Simulation summary

[LDA] Sr3MgGe2 (space group Pn-3m, #224) (remark: doubtful: it includes the strain energy of another functional's geometry): mixing energy relative to Mg2Ge and Sr2Ge in the Fm-3m structure = 83.04 meV per atom